Calculated properties

[PBEsol] Li2TaSbO6 (No. 148): formation energy per atom = -2.28 eV/atom